Calculated properties

## trigonal ordered In$_{0.5}$Ga$_{0.5}$N(11$\bar{2}$0) surface (space group P3m1), slab thickness = 6.7 Å
PBE+D4 results
remark: doubtful: it includes the strain energy of another functional's geometry
surface energy: 1.60 J/m2

## TiO2 (space group Pnma), (001) surface, 9.1 Å film
DFT-PBE results
calculated energy band gap: 2.46 eV
expt.: bulk TiO2 (phase not stated): band gap 3.2 eV

## hexagonal GaS (space group P6$_{3}$mc), $\mathrm{Bi_{S}}$ center (site 1 of 4), site fraction 1/24
r²SCAN+D4 results
remark: doubtful: the moment doesn't fit the electron count, so bands are partly filled on this k-mesh
net μ$_{spin}$ per cell: 0.750 Bohr magnetons
maximum local spin moment: 0.157 Bohr magnetons

## B1 HfC(001) surface, slab thickness = 11.6 Å
r²SCAN+SOC results
density of states within about 0.2 eV of the Fermi energy: 0.124 states/eV per atom

## orthorhombic ordered W$_{0.5}$Mo$_{0.5}$Te$_{2}$ (space group Pmma), nanosheet, layer number N = 1
PBE0@PBE results
ionisation energy: 5.26 eV

## trigonal Hf$_{2}$ZrC$_{2}$N (space group P3m1), at a (0001) biaxial strain of +2.4%
DFT-PBE results
density of states within about 0.4 eV of the Fermi energy: 0.180 states/eV per atom

## monoclinic ordered Sc$_{0.8}$Al$_{0.2}$N (space group C2/m)
DFT-r2SCAN results
V/N: 10.8 A^3/atom

## rhombohedral ordered Ta$_{0.5}$Nb$_{0.5}$C (space group R$\bar{3}$m)
DFT-PBEsol results
lattice parameter a: 3.144 Å
unit-cell parameter c: 15.41 Å